According to transition-state theory on r2SCAN+rVV10, tetrakis(dimethylamido)zirconium adsorbed on a full inhibitor layer of aniline (bound by aniline → C6H6N* + ½ H2; 2.7 per nm²) on clean W(110) (1.48 nm² supercell) (remark: not checked against measurements; with estimated vibrations) has a Arrhenius activation energy of molecular desorption (250 °C) of 0.90 eV, a log10 of the prefactor of molecular desorption in s⁻¹ (250 °C) of 19.0, a log10 of the rate constant of molecular desorption in s⁻¹ (150 °C) of 8.2, a log10 of the rate constant of molecular desorption in s⁻¹ (250 °C) of 10.3 and a log10 of the rate constant of molecular desorption in s⁻¹ (350 °C) of 11.7. According to optB88-vdW//r2SCAN+rVV10, the reaction [C6H6N]* + Ru(acac)2(CO)2 → [C6H6N]Ru(acac)2(CO)* + CO (Ru(acac)2(CO)2 = bis(acetylacetonato)dicarbonylruthenium) at a full inhibitor layer of aniline (bound by aniline → C6H6N* + ½ H2; 4.5 per nm²) on bare TiN(100) (1.78 nm² cell) (remark: not checked against measurements; from a constrained structure, not a true saddle) has a transition-state energy (relative to the separated reactants) of 5.28 eV and an activation barrier (from the adsorbed state) of 6.09 eV. According to transition-state theory on r2SCAN+rVV10, the reaction N-H* + MoO2Cl2 → N-MoO2Cl* + HCl at a full inhibitor layer of aniline (bound by aniline + NH2* → C6H6N* + NH3; 3.8 per nm²), less one molecule per cell, on aminated m-HfO₂(001) with 3.8 bridging NH₂/nm² and 3.8 bridging OH/nm² (1.06 nm² surface unit cell, gas-phase pressure of 10 Pa) (remark: not checked against measurements; the slab has a lower form; with estimated vibrations) has a Arrhenius activation energy of desorption of the gaseous product (400 °C) of 0.61 eV, a log10 of the prefactor of desorption of the gaseous product in s⁻¹ (400 °C) of 15.5 and a log10 of the rate constant of desorption of the gaseous product in s⁻¹ (400 °C) of 10.9. At the transition-state theory on HSE06-D3(BJ)//r2SCAN+rVV10 level, Mo(CO)6 adsorbed on α-cristobalite SiO2(101) with 4.9 single silanols per nm² (1.63 nm² cell, gas at 10 Pa) (remark: not checked against measurements) shows a log10 of the equilibrium fractional coverage by the intact molecule, ignoring reactions (250 °C) of -7.7. At the r2SCAN+rVV10 level, tricarbonyl(trimethylenemethane)ruthenium adsorbed on a full inhibitor layer of butyltrihydroxysilane (bound by Si(nBu)(OH)3 → SiC4H11O3* + ½ H2; 5.1 per nm²) on clean Ru(0001) (1.57 nm² supercell) shows a shortest distance from the molecule's O to an inhibitor's H of 2.65 Å, a height of the precursor's Ru above the undisturbed layer's top heavy atom of 2.0 Å and a net Bader charge of the adsorbed molecule of -0.01 e. According to r2SCAN+rVV10, the reaction MoOCl(μ-O)* + H2 → MoHCl(OH)(μ-O)* on Si(100)-(2×1), with one H on each dimer atom, carrying the product of Si-H* + MoO2Cl2 → Si-MoO2Cl* + HCl (with one of its O inserted into a bond of the surface) (1.18 nm² supercell) (remark: not checked against measurements; a structure isn't fully relaxed; the path runs on past a lower product; the path was followed in a higher electronic state; the precursor's own reaction is doubtful) has a reaction energy (from the separated reactants to the adsorbed products) of -0.31 eV. According to transition-state theory on rev-vdW-DF2//r2SCAN+rVV10, bis(diethylamino)silane adsorbed on a full inhibitor layer of aniline (bound by aniline → C6H6N* + ½ H2; 5.4 per nm²) on clean Cu(111) (1.48 nm² surface unit cell, gas-phase pressure of 10 Pa) (remark: not checked against measurements; with estimated vibrations) has a log10 of the equilibrium fractional coverage by the intact molecule, ignoring reactions (250 °C) of -10.9. According to transition-state theory on r2SCAN+rVV10, the reaction C4H10N* → C4H9* + HN* at a full inhibitor layer of butylamine (bound by BuNH2 → C4H10N* + ½ H2; 5.9 per nm²) on clean Mo(110) (1.54 nm² supercell) (remark: this method missed its lab check on layers' densities and losses; the products may lie far above their lowest places; the top and products are at different molecules of the layer; with estimated vibrations) has a log10 of the reverse rate constant in s⁻¹ (250 °C) of -5.8.